When Y2AlBN4 (space group Cm) (at 7.5 GPa) is calculated with r²SCAN, the lattice constant a is 10.82 Å, the b-axis length is 3.316 Å, the cell length c is 6.143 Å, the ρ is 4.563 g/cm3, the avg. NN distance rNN is 1.766 Å and the min. Y–1NN distance is 2.142 Å.
We ran r²SCAN on monoclinic ZnMg₅S₆ (space group #12) (-1% uniaxial deformation along [100]) and found that its lattice constant a is 18.81 Å, its b-axis length is 3.663 Å, its cell length c is 6.344 Å, its ρ is 3.050 g/cm3, its avg. NN distance rNN is 2.568 Å and its min. S–1NN distance is 2.544 Å.
We ran PBE+U on rhombohedral Ni₃LaB₄O₁₂ (space group #155) and found that its lattice constant a is 9.646 Å and its cell length c is 7.840 Å.
We ran PBEsol on rhombohedral Al₄Ru₈Nb₃Ti (space group #166) ((0001) biaxial strain, ε = +2.4%) and found that its lattice constant a is 4.418 Å, its cell length c is 41.46 Å, its ρ is 8.836 g/cm3, its avg. NN distance rNN is 2.578 Å, its min. Ru–1NN distance is 2.553 Å and its first-shell Ru bond distance (max.) is 2.704 Å.
We ran r²SCAN on rhombohedral Be₂KBO₃F₂ (space group #155) (5 GPa) and found that its lattice constant a is 4.427 Å, its cell length c is 15.58 Å, its ρ is 2.900 g/cm3 and its avg. NN distance rNN is 1.564 Å. In experiments on Be2KBO3F2 (C2) at ambient pressure, the density is 2.4 g/cm³ (single crystal, direct density measurement).
When CuPt-ordered InAs₀.₅Sb₀.₅ ((112̄0) biaxial strain, ε = +0.8%) is calculated with PBEsol, the lattice constant a is 4.481 Å, the cell length c is 22.06 Å, the ρ is 5.577 g/cm3, the avg. NN distance rNN is 2.695 Å, the min. As–1NN distance is 2.648 Å and the first-shell As bond distance (max.) is 2.712 Å.
We ran r2SCAN+D3(BJ) on monoclinic ordered MoS₀.₇₅SeTe₀.₂₅ (space group #8) (+1.6% uniaxial deformation along [010]) and found that its lattice constant a is 26.47 Å, its b-axis length is 3.331 Å, its cell length c is 5.651 Å, its ρ is 6.301 g/cm3, its avg. NN distance rNN is 2.469 Å and its min. Se–1NN distance is 2.512 Å.
When monoclinic Al₃GaIn₂N₆ (space group #8) is calculated with PBEsol, the lattice constant a is 12.01 Å, the b-axis length is 3.246 Å, the cell length c is 7.731 Å, the ρ is 5.290 g/cm3, the avg. NN distance rNN is 1.940 Å and the lattice parameter β (conventional cell) is 104.6 deg.